Calculations on a neutral Si vacancy (next to 4 Sn) in Si2SnGe (Pmm2) (24-atom cell, from the pure elements) with PET-OMAD-S (machine-learned potential) yield a defect formation energy of 1.14 eV.